{"formula": "AgCo3Ru", "sg": "R3m", "xc": "PBEsol+DMFT", "largest lasting moment of a d shell in the paramagnet [μB]": 1.052, "largest instantaneous moment of a d shell [μB]": 1.691, "mass enhancement of the quasiparticles": 2.394}
{"formula": "Bi2S2Se", "sg": "R3m", "xc": "rev-vdW-DF2", "remark": "without LO-TO splitting", "top optical phonon [cm-1]": 245}
{"formula": "Zn3BeMgSe5", "sg": "Imm2", "xc": "DFT-PBEsol", "volume [Å³/atom]": 21.9}
{"formula": "γ-nitrogen (N)", "xc": "r2SCAN+D3(BJ)", "remark": "doubtful", "lattice constant c [Å]": 5.002, "mean distance to the nearest neighbour [Å]": 1.107}
{"formula": "Zn6NbMn", "sg": "P4/mmm", "xc": "WC", "net moment [μB/atom]": 0.27}
{"formula": "Bi2Fr9Sb", "sg": "Immm", "case": "-2.25% (010) biaxial strain", "xc": "DFT-HSE06", "volume [Å³/atom]": 54.4}
{"formula": "Zn2ScSbO6", "sg": "R3", "xc": "DFT-PBEsol", "volume [Å³/atom]": 11.1}
{"formula": "Al2NiRh4Cr", "sg": "P4/mmm", "xc": "DFT-PBEsol", "density of states within about 0.2 eV of the Fermi level [states/eV per atom]": 1.143, "spin polarisation near the Fermi level [%]": -13.81, "largest spin moment on one atom [μB]": 2.232}
{"formula": "RbICl6", "sg": "R-3m", "xc": "revM11", "onset of strong absorption (10 per μm) [eV]": 6.875, "reflectance at 589 nm [%]": 8.480, "refractive index at 589 nm": 1.822, "extinction coefficient at 589 nm": 0.000, "refractive index at 193 nm": 2.422, "extinction coefficient at 193 nm": 0.000}
{"formula": "Ti2WTa3C6", "sg": "P-3m1", "xc": "r2SCAN+rVV10", "density of states within about 0.4 eV of the Fermi level [states/eV per atom]": 0.313}
{"formula": "Pb2Sr3Ba3SbGe3", "sg": "C2", "xc": "DFT-r2SCAN", "bulk modulus [GPa]": 32}
{"formula": "Mo2HfSe8", "sg": "P-3m1", "xc": "HSE03+SOC", "theoretical band gap [eV]": 0.50}
{"formula": "MgBe3Ge4P8", "sg": "C2", "case": "-1.5% biaxial strain in the (001) plane", "xc": "DFT-HSE06", "theoretical smallest direct gap [eV]": 1.623, "hole mass (harmonic mean over directions) [m_e]": 0.316, "energy relative to the unstrained cell [meV/atom]": 5.239, "mean in-plane stress, positive in tension [GPa]": -2.998}
{"formula": "RuTa8", "sg": "I4/mmm", "case": "-1.5% (100) biaxial strain", "xc": "PET-OMAD-S (machine-learned potential)", "energy relative to the unstrained cell [meV/atom]": 5.910, "mean in-plane stress, positive in tension [GPa]": -3.826}
{"formula": "Fe3C", "sg": "R-3c", "case": "spins up-up-down", "xc": "PBEsol+SOC", "net moment [μB/atom]": 0.35, "experimental value": "Fe3C (cementite, Pnma): saturation moment per atom 1.2 μB (291 K, average per Fe atom at 18 C)"}
{"formula": "Sn2Nb", "sg": "Fddd", "case": "1 GPa", "xc": "DFT (LDA)", "density of states within about 0.4 eV of the Fermi level [states/eV per atom]": 0.532}
{"formula": "RuCoCaGe2", "sg": "I-4m2", "case": "uniaxially strained by +1.6% along [001]", "xc": "SCAN+rVV10", "theoretical band gap [eV]": 0.00}
{"formula": "TaTiGe", "sg": "I4/mmm", "xc": "SevenNet-0 (machine-learned potential)", "volume [Å³/atom]": 17.2}
{"formula": "C4H7BrINTe2", "sg": "Cc", "case": "uniaxially strained by +1% along [001]", "xc": "PET-OMat-S (machine-learned potential)", "energy relative to the unstrained cell [meV/atom]": 0.075, "uniaxial stress, positive in tension [GPa]": 0.103}
{"formula": "MoZr8", "sg": "I4/mmm", "xc": "DFT-PBEsol", "energy of formation [eV/atom]": 0.04}
{"formula": "NiTaNb2W4", "sg": "C2/m", "case": "-1% biaxial strain in the (001) plane", "xc": "DFT-r2SCAN", "longest distance from Ta to its first shell of neighbours [Å]": 2.769, "strain normal to the (001) plane [%]": 0.962}
{"formula": "ordered Mg0.25Cd0.5Hg0.25Se", "sg": "P3m1", "xc": "DFT-HSE06", "theoretical smallest direct gap [eV]": 1.253, "shear modulus (Hill average) [GPa]": 16.29, "Young's modulus (Hill average) [GPa]": 44.08, "elastic constant C11 [GPa]": 73.43, "elastic constant C12 [GPa]": 42.21, "elastic constant C13 [GPa]": 34.57}
{"formula": "CH4N2Se", "sg": "Pmc2_1", "case": "1 GPa", "xc": "HSE06+D3", "remark": "doubtful: two programs disagree under rVV10", "lattice constant b [Å]": 5.646, "lattice constant c [Å]": 7.312}
{"formula": "Ga7N5P2", "sg": "I-4m2", "xc": "DFT-r2SCAN", "lattice constant a [Å]": 3.396, "lattice constant c [Å]": 33.05, "density [g/cm³]": 5.405, "mean distance to the nearest neighbour [Å]": 2.036, "shortest distance from P to its first shell of neighbours [Å]": 2.262, "longest distance from P to its first shell of neighbours [Å]": 2.262}
{"formula": "Sn2Si4C3Ge3", "sg": "Pmm2", "case": "-2% biaxial strain in the (010) plane", "xc": "MACE-MPA-0 (machine-learned potential)", "energy relative to the unstrained cell [meV/atom]": 6.928, "mean in-plane stress, positive in tension [GPa]": -3.124}
{"formula": "ordered Ga0.25Al0.75N", "sg": "Imm2", "xc": "DFT-HSE06", "volume [Å³/atom]": 10.0}
{"formula": "Pd12MnHf3", "sg": "P4/mmm", "case": "applied [001]–[110] shear of +1.5%", "xc": "DFT-r2SCAN", "mean distance to the nearest neighbour [Å]": 2.764, "shortest distance from Hf to its first shell of neighbours [Å]": 2.730, "longest distance from Hf to its first shell of neighbours [Å]": 2.885}
{"formula": "HfZnCuLiS4", "sg": "P222", "case": "uniaxially strained by -2% along [010]", "xc": "TPSS", "hole mass (harmonic mean over directions) [m_e]": 1.520}
{"formula": "ZnPb2S3", "sg": "Immm", "xc": "DFT (LDA)", "remark": "without LO-TO splitting", "top optical phonon [cm-1]": 253}
{"formula": "In3Au2Ni6Pd", "sg": "P3m1", "xc": "MACE-MPA-0 (machine-learned potential)", "energy of formation [eV/atom]": 0.01}
{"formula": "ordered TaSn0.5Si1.5C3", "sg": "P1", "xc": "DFT-r2SCAN", "volume [Å³/atom]": 12.8}
{"formula": "Ga6AuCa", "sg": "P4/mmm", "case": "15 GPa", "xc": "DFT-r2SCAN", "change in volume [%]": -14.45}